Computed values

With HSE06, we obtain for LiZnGe [P63/mmc] a calculated VBM–CBM gap of 0.00 eV.